Q: What does r2SCAN+rVV10 give for NbMo₂Se₂S₄ (space group R3m, No. 160)?
A: The calculated electronic band gap is 0.0 eV.

Task: estimate the r2SCAN result for ScRh3B4 (space group P63/m).
Answer: real part of the dielectric constant at a wavelength of 633 nm 7.5 and imaginary dielectric function ε_2(633 nm) 30